PBE0-D3(BJ) on r²SCAN+rVV10 geometries predicts that one H2 molecule in vitreous TiO₂ (lowest-energy site in one cell, centered 2.45 Å from the nearest atom of the pristine glass, shortest contact H–O 2.14 Å) (remark: not checked against measurements; a learned potential made the glass) has an insertion energy (from the gas phase, negative when bound) of 0.05 eV. r²SCAN on r²SCAN+rVV10 geometries gives one N2 molecule in Si₃₀C₁₀O₅₅H₃₀ supercell representing OSG (SiCOH) with 1 terminal methyl per 3 Si (lowest-energy site in one cell, centered 2.51 Å from the nearest atom of the pristine glass, shortest contact N–H 2.62 Å) (remark: not checked against measurements; the glass is a bond-switching model; a structure isn't fully relaxed) an insertion energy (from the gas phase, negative when bound) of -0.04 eV. PBEsol on r²SCAN geometries gives an Sn atom inserted into amorphous Ta₅₀N₃₂O₁₈ (optimized from starting points in the largest free-volume pockets, avg. over sites) (remark: not checked against measurements; a learned potential made the glass) a solution energy referenced to bulk Sn of 1.33 eV. rev-vdW-DF2 on r²SCAN+rVV10 geometries gives one triplet O2 molecule in OSG network (SiCOH) of composition Si₂₇C₁₈O₄₅H₅₄ with 1.5 silicon atoms per CH3 group (lowest-energy site in one cell, centered 2.62 Å from the nearest atom of the pristine glass, shortest contact O–H 2.61 Å) (remark: not checked against measurements; the glass is a bond-switching model; the search can miss sites where the gas takes an electron or reacts) an insertion energy (from the gas phase, negative when bound) of -0.17 eV. optB86b-vdW on r²SCAN geometries gives a substitutional tungsten dopant in hexagonal Zr (P6₃/mmc) (remark: not checked against measurements) a solution energy of W relative to bulk W of 1.36 eV. RPBE on rescaled r²SCAN geometries gives O bound to the Pt vacancy in cubic PtAl₂ (Fm3̄m) (O uptake from H₂O with H₂ evolution, at a site bordered by 3 Al, counting the cost of creating the vacancy by moving one Pt to its elemental phase) (remark: not checked against measurements) a solution energy E_sol excluding zero-point energy of 2.46 eV and a solution energy with zero-point vibrational energy (ZPVE) evaluated at the r2SCAN level of 2.23 eV. r2SCAN gives Al interstitial in hydrogenated amorphous silicon nitride (a-SiN:H, 20 at.% H) (defect charge +3, EF at mid-gap, mean over cells (lowest-energy site in each)) (remark: not checked against measurements; the glass is a bond-switching model; the guest binds to a flaw of the glass in some cells) a solution energy referenced to bulk Al of 2.70 eV and an E_sol (ref. free Al atom) of -0.89 eV. r2SCAN gives interstitial Ru in V2N (P-31m) (remark: not checked against measurements) a solution energy of Ru relative to bulk Ru of 4.83 eV. r²SCAN+rVV10 on r²SCAN geometries gives an extra Ru atom in hydrogenated amorphous silicon carbide (SiC:H) with 42% H (q = 0, average of the lowest-energy sites of the cells) (remark: not checked against measurements; the glass is a bond-switching model) a solution energy referenced to bulk Ru of 0.98 eV and an E_sol (ref. free Ru atom) of -5.69 eV. optB86b-vdW on r²SCAN geometries gives a substitutional tungsten impurity at the iridium site in tetragonal IrO₂ (P4₂/mnm) (remark: not checked against measurements) an E_sol(W), μ_W = E_bulk(W), μ_Ir = E_bulk(Ir) of -3.33 eV. PBEsol on r²SCAN geometries gives Ru on Ti's site in TiN (Fm-3m) (rich limits set by the pure elements or spontaneous vacancies, ignoring other compounds) (remark: not checked against measurements) a defect formation energy of dissolved Ru, Ti-rich chemical potentials, bulk Ru reference of 3.96 eV and a defect formation energy of dissolved Ru, N-rich chemical potentials, bulk Ru reference of 1.42 eV. DD-PBE0 on r²SCAN geometries predicts that an additional Cd atom in F-doped silica glass (SiOF) with 7% F (defect charge +2, EF at mid-gap, mean over cells (lowest-energy site in each)) (remark: not checked against measurements; the glass is a bond-switching model) has an E_sol (ref. free Cd atom) of 0.76 eV. r²SCAN+rVV10 on rescaled r²SCAN geometries gives F bound to the Ti vacancy in orthorhombic TiSi (Pnma) (F with 3 Ti and 3 Si neighbors, incl. Ti vacancy formation, μ_F from HF with H₂ as product, μ_Ti from pure Ti) (remark: not checked against measurements) a solution energy E_sol excluding zero-point energy of 4.24 eV and a solution energy with zero-point vibrational energy (ZPVE) evaluated at the r2SCAN level of 4.17 eV. r²SCAN+rVV10 gives one H2O molecule in hydrogenated amorphous Si network (H₁₂Si₁₀₈) in which 10% of the atoms are H (deepest energy well in a single cell, centered 2.54 Å from the closest atom of the undisturbed matrix, with a closest H–H contact of 1.83 Å) (remark: not checked against measurements; a learned potential made the glass; for the intact gas, which may also react with the glass) an insertion energy (from the gas phase, negative when bound) of -0.57 eV and a zero-point energy (ZPE) contribution to the energy of solution of 0.08 eV. PBEsol on r²SCAN geometries predicts that an excess Ca atom dissolved in methylated organosilicate (SiCOH), one –CH3 per Si (defect charge +1, EF at mid-gap, mean over cells (lowest-energy site in each)) (remark: not checked against measurements; the glass is a bond-switching model) has a solution energy referenced to bulk Ca of 0.13 eV and an E_sol (ref. free Ca atom) of -1.97 eV. r2SCAN gives an Al atom inserted into amorphous CaMgSi₂O₆ (defect charge +2, EF at mid-gap, mean over cells (lowest-energy site in each)) (remark: not checked against measurements; a learned potential made the glass; charge or spin leaves the guest in some cells) a solution energy referenced to bulk Al of -0.80 eV and an E_sol (ref. free Al atom) of -4.39 eV. r2SCAN gives interstitial oxygen in hexagonal WC (P6̄m2) (O absorbed from O₂ gas into its preferred site, coordinated to 3 W and 6 C) (remark: not checked against measurements) a solution energy E_sol excluding zero-point energy of 2.02 eV and a ZPE-corrected solution energy of 2.11 eV. r2SCAN gives F bound to the Si vacancy in orthorhombic TiSi₂ (Fddd) (F neighboring 2 Ti and 1 Si, vacancy creation included, reference states: F₂(g) for added F, elemental silicon for removed Si) (remark: not checked against measurements) a solution energy E_sol excluding zero-point energy of -0.73 eV and a ZPE-corrected solution energy of -0.72 eV. RPBE on rescaled r²SCAN geometries predicts that S bound to the Ru vacancy in cubic RuAl (Pm3̄m) (S coordinated by 7 Ru and 4 Al, one Al displaced from its site onto the Ru sublattice, vacancy formation energy included, S referenced to S₂ gas and removed Ru to elemental Ru) (remark: not checked against measurements) has a solution energy E_sol excluding zero-point energy of 1.08 eV and a solution energy with zero-point vibrational energy (ZPVE) evaluated at the r2SCAN level of 1.11 eV. r2SCAN gives a substitutional magnesium impurity at the cobalt site in cubic CoSi₂ (Fm3̄m) (remark: not checked against measurements) an E_sol(Mg), μ_Mg = E_bulk(Mg), μ_Co = E_bulk(Co) of 3.60 eV. optB86b-vdW on r²SCAN geometries predicts that a substitutional nickel impurity at the carbon site in trigonal W₂C (P3̄1m) (energetically preferred site among the inequivalent ones) (remark: not checked against measurements) has a heat of solution of nickel (references: bulk Ni, diamond-phase carbon) of 3.52 eV. r2SCAN predicts that Sb interstitial in hydrogenated amorphous silicon nitride (a-SiN:H, 20 at.% H) (defect charge +2, EF at mid-gap, mean over cells (lowest-energy site in each)) (remark: not checked against measurements; the glass is a bond-switching model; the guest binds to a flaw of the glass in some cells) has a solution energy referenced to bulk Sb of 4.02 eV and an E_sol (ref. free Sb atom) of 1.47 eV. rev-vdW-DF2 on r²SCAN+rVV10 geometries gives one He atom in vitreous Zr₂Al₂O₇ (lowest-energy site in one cell, centered 2.54 Å from the nearest atom of the pristine glass, shortest contact He–O 2.57 Å) (remark: not checked against measurements; a learned potential made the glass) an insertion energy (from the gas phase, negative when bound) of 0.20 eV. r2SCAN gives Co on Ta's site in Ta (Im-3m) (remark: not checked against measurements) a solution energy of Co relative to bulk Co of 0.10 eV.